DFT (PBE) run on NaSmS2 in P4/mmm, -0.8% biaxial strain in the (001) plane finished: a = 4.060 Å, c-axis length = 5.595 Å, mass per unit volume = 4.276 g/cm^3, avg. NN distance r_NN = 2.798 Å, minimum first-shell distance around Na = 2.798 Å, maximum distance from Na to its first-shell neighbors = 2.871 Å
PET-OMAD-S (machine-learned potential) run on ZrTiN₂ in P4/mmm, No. 123, -2.4% equibiaxial strain in (001) finished: energy difference ΔE with respect to the unstrained lattice = 26.41 meV per atom, average in-plane stress (σ_xx + σ_yy)/2 (tensile > 0) = -17.53 GPa
DFT (PBE) run on Au₂BiAsO₈ in C2, No. 5 finished: minimum first-shell distance around As = 1.786 Å, maximum distance from As to its first-shell neighbors = 1.857 Å
r2SCAN meta-GGA run on Ti2CuAl in P4/mmm, -1% biaxial strain in the (001) plane finished: volume = 14.9 Å^3/atom